r2SCAN with semicore states gives a Zn atom (bonded to 4 O at 1.95 to 2.07 Å) in amorphous indium zinc oxide with an atomic In:Zn ratio of 1:1 (defect-free, quenched sample 2) (remark: such values missed their lab check; a learned potential made the glass; the sign means little, as η is near 1) a quadrupole coupling C_Q of ⁶⁷Zn of 17.7 MHz.
r2SCAN-D4//PBE0-D3(BJ) gives the gas-phase reaction CoCp(CO)(NH3) → CoCp(CO) + NH3 (remark: this method missed its lab check; a ground state's spin is unsure) a bond dissociation enthalpy at 298 K of 50.5 kJ/mol.
r2SCAN ΔSCF on r2SCAN+rVV10 geometries gives an N atom (bonded to 2 C and Si; accepting an H bond from O) of intact adsorbed SiH3(NiPr2) on OH-terminated m-HfO2(-111) (terminal OH: 2.3 nm⁻², bridging OH: 2.3 nm⁻²) (coverage 0.76 per nm²) (remark: its lab check passed, but had no case like this) a core-level N 1s binding energy (from the vacuum level of the adsorbate-free surface, calibrated to one measured line) of 402.96 eV.
ωB97X-D3(BJ) gives gaseous TiCp2Me⁺ (singlet, cation of: bis(cyclopentadienyl)(methyl)titanium) a Hirshfeld charge on the Ti atom of 0.47 e, a Hirshfeld charge on each cyclopentadienyl ligand of 0.29 e and a Hirshfeld charge on the methyl ligand of -0.05 e.
rev-vdW-DF2 gives the (001) surface of CuAl2 (I4/mcm) (outer planes as cut: Al4/Cu2/Al4/Cu2 at depths of 0.0/1.2/2.4/3.7 Å, axes: 6.0 × 6.0 × 4.9 Å) (remark: not checked against measurements) a work function of 4.1 eV.
r2SCAN+rVV10 predicts that TiBr4 adsorbate on a clean RuAl(110) substrate (coverage 1.00 per nm², reacted: split into TiBr3 (on Al and Ru) and Br (on Ru), 1 Br-Ti bond opened) (remark: this method missed its lab check; other products may be lower) has a reactive adsorption energy from the gas (negative if exothermic) of -4.02 eV.
transition-state theory on rev-vdW-DF2//r2SCAN+rVV10 gives the reaction Ru(tmm)(CO)3 → Ru(tmm)(CO)2* + CO* (Ru(tmm)(CO)3 = tricarbonyl(trimethylenemethane)ruthenium) at a full inhibitor layer of 3-hexyne (bound by hexyne → C6H9* + ½ H2; 3.4 per nm²) on pristine Co(0001) (1.47 nm² cell, gas at 10 Pa) (remark: not checked against measurements; from a constrained structure, not a true saddle; the top may be a constrained point on the way into the layer; with estimated vibrations) a log10 of the rate constant of the reaction from the adsorbed state in s⁻¹ (250 °C) of -12.2.
r2SCAN on HSE06 geometries gives a nearest-neighbor H(i)–Zn(Ga) pair in monoclinic IGZO (P2/m) (Ga and Zn ordered in rows, charge +1, spin 1/2, about C1 symmetry, nucleus: Zn with 4 O at 1.93 to 1.99 Å, 2.48 Å from the atom with the most spin) (remark: the isotropic part lacks core polarization) an isotropic ⁶⁷Zn hyperfine coupling a of -21.5 MHz and an axial ⁶⁷Zn hyperfine coupling b (A∥ = a + 2b) of 4.41 MHz.
CCSD(T)//ωB97X-D3(BJ) predicts that the pyridine-loss channel leading to SnH2⁻ in gas-phase DEA to SnH2·py (py: pyridine) (remark: not checked against measurements) has a thermochemical threshold energy at 0 K of -0.22 eV.
transition-state theory on HSE06-D3(BJ)//r2SCAN+rVV10 with a CCSD(T) cluster correction gives the reaction O-SiH2(NEt2)* + NH2 → O-SiH(NEt2)* + NH3 (hydrogen abstraction by a radical; following O-H* + SiH2(NEt2)2 → O-SiH2(NEt2)* + HNEt2; the grafted Si is bonded to one O of the surface) on α-cristobalite SiO2(101) with 4.9 single silanols per nm² (1.63 nm² cell) (remark: not checked against measurements; depends by tenths of an eV on whether the radical is hydrogen-bonded; depends on whether the radical takes a hydrogen bond) a log10 of the rate constant of crossing the barrier in s⁻¹ (from the adsorbed state, 300 °C) of 9.6 and a log10 of the rate constant of crossing the barrier in s⁻¹ (from the adsorbed state, 400 °C) of 10.0.
scalar-relativistic CCSD(T) gives the isolated neutral Rb–Te diatomic system (lowest electronic state found, head-on collision, by centre-of-mass energy) (remark: not checked against measurements) a distance of closest approach (at 1 eV) of 2.317 Å, a distance of closest approach (at 3 eV) of 2.167 Å, a distance of closest approach (at 10 eV) of 1.889 Å, a distance of closest approach (at 30 eV) of 1.576 Å, a distance of closest approach (at 100 eV) of 1.241 Å and a distance of closest approach (at 300 eV) of 0.952 Å.
HSE06 on r2SCAN geometries predicts that an O atom (bonded to 3 In and 1 Zn at 1.95 to 2.45 Å) in non-crystalline In–Ga–Zn oxide with [In]:[Ga]:[Zn] = 3:1:1 (defect-free, quenched sample 2) (remark: such values missed their lab check; a learned potential made the glass) has a quadrupole coupling C_Q of ¹⁷O of 1.73 MHz.
r²SCAN gives the point defect Fe(i) in 4H-silicon carbide (P6_3mc) (in its lowest form at each charge) (remark: not checked against measurements) a relaxation volume (charge +1, Fermi level at the valence band top) of 9.4 Å³, a relaxation volume (charge +1, Fermi level at the conduction band bottom) of 9.8 Å³, a slope of the formation energy with tensile biaxial strain in the (001) plane (charge +1, Fermi level at the valence band top) of -301 meV/% and a slope of the formation energy with tensile strain under uniaxial stress along [100] (charge +1, Fermi level at the valence band top) of -120 meV/%.
PBE0-D3(BJ) on r2SCAN+rVV10 geometries predicts that one N2 molecule in H-free amorphous silicon oxycarbide with 9 at.% C (Si42C10O64 model) (at one cell's lowest site, centred 3.27 Å from the nearest atom of the undisturbed glass, closest contact N to O 3.07 Å) (remark: not checked against measurements; the glass is a bond-switching model; for the intact gas, which may also react with the glass) has a solution energy (from the free gas, negative if bound) of -0.29 eV.
rev-vdW-DF2 predicts that HI adsorbate on NbSi2(10-12), Si-terminated (remark: this method missed its lab check on binding energies) has a harmonic free energy of adsorption at 10 Pa (200 °C) of 0.70 eV, a harmonic free energy of adsorption at 10 Pa (300 °C) of 0.92 eV and a harmonic free energy of adsorption at 10 Pa (400 °C) of 1.13 eV.
r²SCAN gives a near-interface O vacancy with both H and F added, for a-Al2O3 on a-InGaZnO4 (0.7 Å into the amorphous InGaZnO4 from interface 2) (remark: one site in one model; not checked against measurements) a binding energy (positive if bound) relative to a free H atom and a free F atom (charge 0 before and after) of 8.22 eV.
ωB97M-V//ωB97X-D3(BJ) predicts that the gas-phase dissociation guan → (CH3)2NC(N)NCH(CH3)2 + iPr (parent molecule: the neutral radical of the N,N'-diisopropyl-2-dimethylamidoguanidinato ligand) (remark: not checked against measurements) has a bond dissociation energy at 0 K of 3.09 eV.
PBE0-D3(BJ)//ωB97X-D3(BJ) gives the CHF2 + O⁻ channel of DEA to gaseous CHF2O (parent molecule: difluoromethoxy radical) (remark: not checked against measurements) a thermochemical threshold energy at 0 K of 2.89 eV.
harmonic transition-state theory on optB88-vdW//rev-vdW-DF2 gives C2H2_ads → CHC_ads + H_ads on silicon-terminated TiSi2(111) with the C54 structure (remark: the same calculation in rev-vdW-DF2 missed its lab check on barriers) a log10 of the forward rate constant in s⁻¹ (200 °C) of -4.2, a log10 of the forward rate constant in s⁻¹ (300 °C) of -1.1, a log10 of the forward rate constant in s⁻¹ (400 °C) of 1.0, a log10 of the backward rate constant in s⁻¹ (300 °C, per site at unit coverages) of 3.8 and a log10 of the reaction probability per collision from the gas (300 °C) of 0.0.
rev-vdW-DF2 predicts that N(CH3)2 adsorbed on Ni/Si-terminated NiSi(111) has a net Bader charge on the adsorbate of -0.72 e, a work function change on adsorption (one adsorbate per 1.16 nm²) of -0.46 eV and a highest harmonic wavenumber of the adsorbate of 3005 cm-1.
r2SCAN+rVV10 predicts that a single Mo adatom on the Cu(100) surface whose outermost layer is one-quarter Ti (remark: this method missed its lab check on metal adatoms; the adatom is metastable, as it's lower once it enters or rearranges the surface; the added element's arrangement is assumed) has an adsorption energy from the free atom (negative if bound) of -3.407 eV.
BEEF-vdW on rev-vdW-DF2 geometries gives an ordered monolayer of the carboxylic acid C13H26O2 (R-COOH → RCOO* + H*, R = dodecyl, H* on a surface anion) on bare Cu2O(111) (remark: this kind of calculation missed its lab check; a non-stoichiometric surface may be more stable; at one density or more, not every molecule is bonded to the surface; at one density or more, protons moved, so the layer isn't quite the equation's product; at one density or more, includes a rearrangement of the surface) a packing density with the lowest energy per molecule (out of 3.23 and 4.84) of 3.23 molecules/nm².
ωB97M-V/SMD//B3LYP-D4 predicts that the aqueous cleavage of the Si-Si bond of SiH2(OH)-SiH2CH3 (a cluster model of carbon-doped silicon) by HF2⁻ (3 further explicit waters, etchant at 1 mol/L, associative path) (remark: this method missed its lab check; the change with temperature is unreliable) has a Gibbs energy barrier at 80 °C (largest rise from the reactants or any minimum reached first) of 100.3 kJ/mol and a log10 of the Eyring rate per bond in s⁻¹ (80 °C, 1 mol/L of etchant) of -2.0.
PBEsol on HSE06 geometries gives the model's 3 O atoms bonded to two Zn and one In in the amorphous InGaZnO4 in a stack of amorphous SiO2 on amorphous InGaZnO4 (model 2) (remark: atoms' shifts narrowly missed their lab check; one small model of the interface) a mean initial-state O 1s binding-energy shift (relative to the mean line inside the amorphous InGaZnO4) of -0.24 eV, a lowest initial-state O 1s binding-energy shift (relative to the mean line inside the amorphous InGaZnO4) of -0.55 eV and a highest initial-state O 1s binding-energy shift (relative to the mean line inside the amorphous InGaZnO4) of 0.21 eV.